With r2SCAN meta-GGA, we obtain for Ba2Au17 [R-3m] a density of 15.51 g/cm³, an energy above competing phases of -2 meV/atom, a cohesive energy of 3.56 eV/atom and a states at Fermi level of 0.18 per eV per atom.
Calculations on Ag6SiO4(SeO4) [I41/amd] with r2SCAN meta-GGA yield a density of 6.55 g/cm³, an energy above competing phases of -6 meV/atom and a cohesive energy of 3.82 eV/atom.
With r2SCAN meta-GGA, we obtain for PtPbSb [P2/m] a density of 11.55 g/cm³, an energy above competing phases of 16 meV/atom, a cohesive energy of 4.05 eV/atom and a states at Fermi level of 0.44 per eV per atom.
Calculations on Mn3(SeO3)4 [P-1] with r2SCAN+U+rVV10 yield a density of 4.22 g/cm³ and an energy above competing phases of 42 meV/atom.
With r2SCAN meta-GGA, we obtain for TlCaI3 [Cmcm] a density of 5.14 g/cm³, an energy above competing phases of -1 meV/atom and a cohesive energy of 3.01 eV/atom.
Calculations on La3Mg2 [I4/mmm] with optB86b-vdW yield a density of 4.93 g/cm³, an energy above competing phases of 19 meV/atom and a states at Fermi level of 1.25 per eV per atom.
With r2SCAN meta-GGA, we obtain for Sr4Ag3In [Pmm2] a density of 5.00 g/cm³, an energy above competing phases of 27 meV/atom, a cohesive energy of 2.60 eV/atom and a states at Fermi level of 0.69 per eV per atom.
Calculations on CdGa2SnAs4 [I-42m] with r2SCAN+rVV10 yield a density of 5.54 g/cm³, an energy above competing phases of 24 meV/atom and a cohesive energy of 3.17 eV/atom.
With r2SCAN meta-GGA, we obtain for Ca3Cd3Ga8 [Immm] a density of 5.85 g/cm³, an energy above competing phases of 8 meV/atom, a cohesive energy of 2.70 eV/atom and a states at Fermi level of 0.24 per eV per atom.
Calculations on Nb2Cr4Si5 [Ibam] with r2SCAN meta-GGA yield a density of 6.15 g/cm³, an energy above competing phases of -14 meV/atom, a cohesive energy of 4.97 eV/atom and a states at Fermi level of 0.53 per eV per atom.
With r2SCAN meta-GGA, we obtain for Sc6FeAs2 [P-62m] a density of 4.39 g/cm³, an energy above competing phases of 23 meV/atom, a cohesive energy of 4.58 eV/atom and a states at Fermi level of 0.77 per eV per atom.
Calculations on rhombohedral Bi2Te3 [R-3m] with r2SCAN+D4 yield a density of 7.51 g/cm³ and an energy above competing phases of -64 meV/atom. Experimentally, Bi2Te3 (R-3m) has a density of 7.859 g/cm³ (hexagonal, 298 K).
Calculations on Au2WO4 [P-1] with r2SCAN meta-GGA yield a density of 10.19 g/cm³, an energy above competing phases of 148 meV/atom and a cohesive energy of 4.95 eV/atom.
With r2SCAN meta-GGA, we obtain for Pu2C3-type Th2C3 a density of 10.56 g/cm³, an energy above competing phases of 22 meV/atom, a cohesive energy of 7.32 eV/atom and a states at Fermi level of 0.37 per eV per atom.
With r2SCAN meta-GGA, we obtain for TiMnSb [P4/nmm] a density of 6.74 g/cm³, an energy above competing phases of -26 meV/atom, a cohesive energy of 3.89 eV/atom and a states at Fermi level of 0.43 per eV per atom.
With r2SCAN meta-GGA, we obtain for Ti15TaS32 [R-3m] a density of 3.37 g/cm³, an energy above competing phases of 12 meV/atom, a cohesive energy of 5.07 eV/atom and a states at Fermi level of 0.13 per eV per atom.